Task: estimate the r2SCAN result for tetragonal Ag$_{2}$O$_{4}$PRb (I$\bar{4}$2m).
Answer: electron DOS mass m$_{de}$ 0.41 m₀, effective DOS N$_{c}$ (T = 300 K) 6.6e+18 cm^-3, energy separation to the next conduction band 3.90 eV, m$_{h}$* 1.4 m₀, DOS effective mass m*$_{DOS}$ (holes) 1.3 m₀ and effective density of states in the valence band at room temperature 3.9e+19 cm^-3

Task: estimate the r²SCAN+U result for BaYCo4O7 (Cc).
Answer: electron DOS mass m$_{de}$ 9.2 m₀, effective DOS N$_{c}$ (T = 300 K) 7e+20 cm^-3, energy separation to the next conduction band of the same spin 0.00 eV, separation between E$_{c}$↑ and E$_{c}$↓ 1.90 eV, m$_{h}$* 4.7 m₀ and DOS effective mass m*$_{DOS}$ (holes) 5.2 m₀

Q: What does r²SCAN+U give for ErVF6 (Fm-3m)?
A: The electron DOS mass m$_{de}$ is 2.9 m₀, the effective DOS N$_{c}$ (T = 300 K) is 1.3e+20 cm^-3, the energy separation to the next conduction band of the same spin is 2.11 eV, the separation between E$_{c}$↑ and E$_{c}$↓ is 1.23 eV, the m$_{h}$* is 16 m₀ and the DOS effective mass m*$_{DOS}$ (holes) is 15 m₀.

Task: estimate the r²SCAN+U+rVV10 result for cubic Cl$_{3}$CsMn (Pm$\bar{3}$m).
Answer: electron DOS mass m$_{de}$ 0.68 m₀, effective DOS N$_{c}$ (T = 300 K) 1.4e+19 cm^-3, energy separation to the next conduction band of the same spin 0.24 eV, m$_{h}$* 2.3 m₀, DOS effective mass m*$_{DOS}$ (holes) 13 m₀ and effective density of states in the valence band at room temperature 1.1e+21 cm^-3

Task: estimate the r2SCAN result for monoclinic AgCsF$_{6}$K (C2).
Answer: electron DOS mass m$_{de}$ 19 m₀, effective DOS N$_{c}$ (T = 300 K) 2.1e+21 cm^-3, separation between E$_{c}$↑ and E$_{c}$↓ 0.32 eV, m$_{h}$* 22 m₀, DOS effective mass m*$_{DOS}$ (holes) 12 m₀ and effective density of states in the valence band at room temperature 1e+21 cm^-3

Task: estimate the r²SCAN+rVV10 result for monoclinic Br$_{5}$RhSr$_{4}$ (C2/m).
Answer: electron DOS mass m$_{de}$ 1.8 m₀, effective DOS N$_{c}$ (T = 300 K) 6e+19 cm^-3, energy separation to the next conduction band 0.61 eV, m$_{h}$* 0.87 m₀, DOS effective mass m*$_{DOS}$ (holes) 3.3 m₀ and effective density of states in the valence band at room temperature 1.5e+20 cm^-3

Task: estimate the r²SCAN+rVV10 result for monoclinic AgAuBaSiTe$_{4}$ (C2).
Answer: electron DOS mass m$_{de}$ 0.68 m₀, effective DOS N$_{c}$ (T = 300 K) 1.4e+19 cm^-3, energy separation to the next conduction band 1.44 eV, m$_{h}$* 0.52 m₀, DOS effective mass m*$_{DOS}$ (holes) 0.95 m₀ and effective density of states in the valence band at room temperature 2.3e+19 cm^-3

Task: estimate the r2SCAN result for CuAsO4 (I-4).
Answer: electron DOS mass m$_{de}$ 16 m₀, effective DOS N$_{c}$ (T = 300 K) 1.6e+21 cm^-3, energy separation to the next conduction band 3.10 eV, m$_{h}$* 2.9 m₀, DOS effective mass m*$_{DOS}$ (holes) 4.8 m₀ and effective density of states in the valence band at room temperature 2.6e+20 cm^-3

Task: estimate the r²SCAN+U+rVV10 result for Zn2MnBr8 (C2/m).
Answer: electron DOS mass m$_{de}$ 4.0 m₀, effective DOS N$_{c}$ (T = 300 K) 2e+20 cm^-3, energy separation to the next conduction band of the same spin 0.19 eV, separation between E$_{c}$↑ and E$_{c}$↓ 2.57 eV, m$_{h}$* 1.6 m₀ and DOS effective mass m*$_{DOS}$ (holes) 1.9 m₀

Task: estimate the r²SCAN+rVV10 result for triclinic Al$_{2}$Br$_{8}$K (P$\bar{1}$).
Answer: electron DOS mass m$_{de}$ 14 m₀, effective DOS N$_{c}$ (T = 300 K) 1.3e+21 cm^-3, energy separation to the next conduction band of the same spin 3.95 eV, m$_{h}$* 11 m₀, in-plane hole effective mass m*$_{h}$,∥ 12 m₀ and DOS effective mass m*$_{DOS}$ (holes) 9.8 m₀

Task: estimate the r2SCAN result for monoclinic KNaO$_{6}$V$_{2}$ (C2/c).
Answer: electron DOS mass m$_{de}$ 18 m₀, effective DOS N$_{c}$ (T = 300 K) 1.9e+21 cm^-3, energy separation to the next conduction band 0.00 eV, m$_{h}$* 17 m₀, DOS effective mass m*$_{DOS}$ (holes) 18 m₀ and effective density of states in the valence band at room temperature 1.9e+21 cm^-3

Q: What does r2SCAN give for monoclinic AgF$_{6}$K$_{2}$Rb (P2$_{1}$/c)?
A: The electron DOS mass m$_{de}$ is 12 m₀, the effective DOS N$_{c}$ (T = 300 K) is 1e+21 cm^-3, the energy separation to the next conduction band of the same spin is 0.00 eV, the separation between E$_{c}$↑ and E$_{c}$↓ is 4.28 eV, the m$_{h}$* is 8.4 m₀ and the DOS effective mass m*$_{DOS}$ (holes) is 10 m₀.

Q: What does r2SCAN give for rhombohedral As$_{4}$Ga$_{4}$SZn (R3m)?
A: The electron DOS mass m$_{de}$ is 0.078 m₀, the effective DOS N$_{c}$ (T = 300 K) is 5.4e+17 cm^-3, the energy separation to the next conduction band is 0.22 eV, the m$_{h}$* is 0.56 m₀, the DOS effective mass m*$_{DOS}$ (holes) is 1.3 m₀ and the effective density of states in the valence band at room temperature is 3.5e+19 cm^-3.

Q: What does r²SCAN+U give for monoclinic BaO$_{8}$V$_{3}$ (P2$_{1}$/m)?
A: The electron DOS mass m$_{de}$ is 14 m₀, the effective DOS N$_{c}$ (T = 300 K) is 1.3e+21 cm^-3, the energy separation to the next conduction band of the same spin is 0.00 eV, the m$_{h}$* is 9.6 m₀, the DOS effective mass m*$_{DOS}$ (holes) is 13 m₀ and the effective density of states in the valence band at room temperature is 1.2e+21 cm^-3.

Q: What does r²SCAN+rVV10 give for tetragonal Ba$_{4}$NaOP$_{3}$ (I4/mcm)?
A: The electron DOS mass m$_{de}$ is 1.4 m₀, the effective DOS N$_{c}$ (T = 300 K) is 4.3e+19 cm^-3, the energy separation to the next conduction band is 0.50 eV, the m$_{h}$* is 1.7 m₀, the DOS effective mass m*$_{DOS}$ (holes) is 1.9 m₀ and the effective density of states in the valence band at room temperature is 6.6e+19 cm^-3.

Task: estimate the r²SCAN+rVV10 result for cubic Br$_{6}$Fr$_{2}$NaSb (Fm$\bar{3}$m).
Answer: electron DOS mass m$_{de}$ 1.2 m₀, effective DOS N$_{c}$ (T = 300 K) 3.1e+19 cm^-3, energy separation to the next conduction band 0.96 eV, m$_{h}$* 1.9 m₀, DOS effective mass m*$_{DOS}$ (holes) 6.8 m₀ and effective density of states in the valence band at room temperature 4.4e+20 cm^-3

Task: estimate the r2SCAN result for rhombohedral GaIr$_{3}$Na$_{4}$S$_{8}$ (R$\bar{3}$m).
Answer: electron DOS mass m$_{de}$ 1.1 m₀, effective DOS N$_{c}$ (T = 300 K) 2.7e+19 cm^-3, energy separation to the next conduction band 0.13 eV, m$_{h}$* 1.4 m₀, DOS effective mass m*$_{DOS}$ (holes) 3.0 m₀ and effective density of states in the valence band at room temperature 1.3e+20 cm^-3

Task: estimate the r²SCAN+rVV10 result for monoclinic CsRuSe$_{2}$ (C2/c).
Answer: electron DOS mass m$_{de}$ 5.4 m₀, effective DOS N$_{c}$ (T = 300 K) 3.1e+20 cm^-3, energy separation to the next conduction band of the same spin 0.41 eV, m$_{h}$* 1.7 m₀, DOS effective mass m*$_{DOS}$ (holes) 2.7 m₀ and effective density of states in the valence band at room temperature 1.1e+20 cm^-3

Q: What does r2SCAN give for triclinic GaS$_{3}$Sr (P$\bar{1}$)?
A: The electron DOS mass m$_{de}$ is 1.5 m₀, the effective DOS N$_{c}$ (T = 300 K) is 4.5e+19 cm^-3, the energy separation to the next conduction band is 0.07 eV, the m$_{h}$* is 2.0 m₀, the DOS effective mass m*$_{DOS}$ (holes) is 3.0 m₀ and the effective density of states in the valence band at room temperature is 1.3e+20 cm^-3.

Task: estimate the r2SCAN result for monoclinic CsH$_{2}$O$_{4}$P (P2$_{1}$/c).
Answer: electron DOS mass m$_{de}$ 0.48 m₀, effective DOS N$_{c}$ (T = 300 K) 8.3e+18 cm^-3, energy separation to the next conduction band 0.60 eV, m$_{h}$* 8.2 m₀, DOS effective mass m*$_{DOS}$ (holes) 8.2 m₀ and effective density of states in the valence band at room temperature 5.9e+20 cm^-3

Q: What does r²SCAN+rVV10 give for orthorhombic Cl$_{4}$HgNa$_{2}$ (Cmmm)?
A: The electron DOS mass m$_{de}$ is 0.53 m₀, the effective DOS N$_{c}$ (T = 300 K) is 9.6e+18 cm^-3, the energy separation to the next conduction band is 3.59 eV, the m$_{h}$* is 3.0 m₀, the DOS effective mass m*$_{DOS}$ (holes) is 6.7 m₀ and the effective density of states in the valence band at room temperature is 4.4e+20 cm^-3.

Q: What does r²SCAN+rVV10 give for monoclinic AgCsKSb (P2$_{1}$/m)?
A: The electron DOS mass m$_{de}$ is 0.48 m₀, the effective DOS N$_{c}$ (T = 300 K) is 8.4e+18 cm^-3, the energy separation to the next conduction band is 0.61 eV, the m$_{h}$* is 3.2 m₀, the DOS effective mass m*$_{DOS}$ (holes) is 5.0 m₀ and the effective density of states in the valence band at room temperature is 2.8e+20 cm^-3.

Task: estimate the r²SCAN+rVV10 result for SrCaAuSb (F-43m).
Answer: electron DOS mass m$_{de}$ 1.6 m₀, effective DOS N$_{c}$ (T = 300 K) 4.9e+19 cm^-3, energy separation to the next conduction band 0.51 eV, m$_{h}$* 0.15 m₀, DOS effective mass m*$_{DOS}$ (holes) 0.74 m₀ and effective density of states in the valence band at room temperature 1.6e+19 cm^-3

Q: What does r²SCAN+U give for tetragonal AlMg$_{30}$NiO$_{32}$ (P4/mmm)?
A: The electron DOS mass m$_{de}$ is 0.28 m₀, the effective DOS N$_{c}$ (T = 300 K) is 3.7e+18 cm^-3, the energy separation to the next conduction band of the same spin is 1.50 eV, the separation between E$_{c}$↑ and E$_{c}$↓ is 0.03 eV, the m$_{h}$* is 49 m₀ and the DOS effective mass m*$_{DOS}$ (holes) is 10 m₀.

Task: estimate the r²SCAN+rVV10 result for monoclinic Rb$_{3}$SbTe$_{6}$Y$_{2}$ (C2/m).
Answer: electron DOS mass m$_{de}$ 2.7 m₀, effective DOS N$_{c}$ (T = 300 K) 1.1e+20 cm^-3, energy separation to the next conduction band 0.08 eV, m$_{h}$* 1.2 m₀, DOS effective mass m*$_{DOS}$ (holes) 5.3 m₀ and effective density of states in the valence band at room temperature 3.1e+20 cm^-3

Q: What does r²SCAN+rVV10 give for trigonal Cs$_{2}$S$_{3}$SeY$_{2}$ (P3m1)?
A: The electron DOS mass m$_{de}$ is 1.2 m₀, the effective DOS N$_{c}$ (T = 300 K) is 3.3e+19 cm^-3, the energy separation to the next conduction band is 0.31 eV, the m$_{h}$* is 1.0 m₀, the DOS effective mass m*$_{DOS}$ (holes) is 2.3 m₀ and the effective density of states in the valence band at room temperature is 8.8e+19 cm^-3.

Task: estimate the r²SCAN+rVV10 result for cubic AuBaBiCa (F$\bar{4}$3m).
Answer: electron DOS mass m$_{de}$ 0.99 m₀, effective DOS N$_{c}$ (T = 300 K) 2.5e+19 cm^-3, energy separation to the next conduction band 0.95 eV, m$_{h}$* 0.31 m₀, DOS effective mass m*$_{DOS}$ (holes) 1.5 m₀ and effective density of states in the valence band at room temperature 4.5e+19 cm^-3

Task: estimate the r2SCAN result for triclinic AmBaO$_{6}$SbSr (P$\bar{1}$).
Answer: electron DOS mass m$_{de}$ 5.9 m₀, effective DOS N$_{c}$ (T = 300 K) 3.6e+20 cm^-3, energy separation to the next conduction band of the same spin 0.00 eV, separation between E$_{c}$↑ and E$_{c}$↓ 1.52 eV, m$_{h}$* 3.7 m₀ and DOS effective mass m*$_{DOS}$ (holes) 2.2 m₀

Q: What does r²SCAN+rVV10 give for In2NpI4Br2 (C2/m)?
A: The electron DOS mass m$_{de}$ is 6.6 m₀, the effective DOS N$_{c}$ (T = 300 K) is 4.3e+20 cm^-3, the energy separation to the next conduction band of the same spin is 0.00 eV, the separation between E$_{c}$↑ and E$_{c}$↓ is 0.74 eV, the m$_{h}$* is 1.3 m₀ and the DOS effective mass m*$_{DOS}$ (holes) is 1.3 m₀.

Task: estimate the r2SCAN result for Sr4(CN2)N2 (Pnma).
Answer: electron DOS mass m$_{de}$ 0.47 m₀, effective DOS N$_{c}$ (T = 300 K) 8.1e+18 cm^-3, energy separation to the next conduction band 0.33 eV, m$_{h}$* 5.4 m₀, DOS effective mass m*$_{DOS}$ (holes) 8.5 m₀ and effective density of states in the valence band at room temperature 6.2e+20 cm^-3

Q: What does r²SCAN+rVV10 give for C14H14Cu2I2N4 (C2/c)?
A: The electron DOS mass m$_{de}$ is 10 m₀, the effective DOS N$_{c}$ (T = 300 K) is 8e+20 cm^-3, the energy separation to the next conduction band is 0.00 eV, the DOS effective mass m*$_{DOS}$ (holes) is 22 m₀, the effective density of states in the valence band at room temperature is 2.5e+21 cm^-3 and the splitting of the top two valence bands is 0.00 eV.

Q: What does r²SCAN+rVV10 give for monoclinic O$_{8}$S$_{2}$Sn (C2/m)?
A: The electron DOS mass m$_{de}$ is 0.84 m₀, the effective DOS N$_{c}$ (T = 300 K) is 1.9e+19 cm^-3, the energy separation to the next conduction band is 3.93 eV, the m$_{h}$* is 11 m₀, the DOS effective mass m*$_{DOS}$ (holes) is 21 m₀ and the effective density of states in the valence band at room temperature is 2.5e+21 cm^-3.